Simulation summary

Q: What does one-shot HSE06 on r2SCAN+rVV10 orbitals and geometries give for a slab model of the orthorhombic Pca21 ZrO₂ (111) surface (free-standing, 5 cation layers) (polar axis c, with 4 HF taken up on each face per 46 Å² cell) (remark: not checked against measurements; some molecules are loosely bound and turn easily; sensitive to the arrangement of H; the k-mesh can miss a band edge)?
A: The E_ea relative to the bulk conduction-band edge (positively polarised face) is 1.72 eV and the E_vac − E_CBM(bulk) at the negative polar face is 3.99 eV.

Task: estimate the r2SCAN+rVV10 result for a free-standing (100) film of 6 cation layers cut from non-polar orthorhombic (Pbcn) HfO2 (indexed on a 4.9 × 5.7 × 5.2 Å cell, at -1.5% biaxial strain, bare) (remark: not checked against measurements; the k-mesh can miss a band edge).
Answer: electron affinity from the bulk CBM, averaged over both surfaces 2.46 eV

Q: What does HSE06 on r2SCAN+rVV10 geometries give for a free-standing (111) slab of monoclinic (P21/c) Hf₀.₅Zr₀.₅O₂ with 2 cation layers (Hf and Zr in alternate planes, with 4 × (O replaced by 2 F) on each face per 49 Å² cell) (remark: not checked against measurements; it may have no barrier to the lower form; only metastable; the k-mesh can miss a band edge)?
A: The E_vac − E_CBM(bulk) at the surface with the higher vacuum level is 5.63 eV and the bulk-referenced electron affinity (lower-vacuum-level side) is 5.60 eV.

Task: estimate the r2SCAN+rVV10 result for a free-standing (01-11) film of 6 cation layers cut from hexagonal (P-3m1) La2O3 (indexed on a 3.9 × 3.9 × 6.1 Å cell, 2×1 cell, with 1 NH3 taken up on each face per 55 Å² cell) (remark: not checked against measurements; sensitive to the arrangement of H; the k-mesh can miss a band edge).
Answer: electron affinity from the bulk CBM, averaged over both surfaces 0.92 eV

Task: estimate the r2SCAN+rVV10 result for an isolated slab of 6 cation layers cleaved from bulk brookite TiO₂ parallel to (210) (indexed on a 9.2 × 5.4 × 5.1 Å cell, bare) (remark: not checked against measurements; the k-mesh can miss a band edge).
Answer: electron affinity from the bulk CBM, averaged over both surfaces 4.81 eV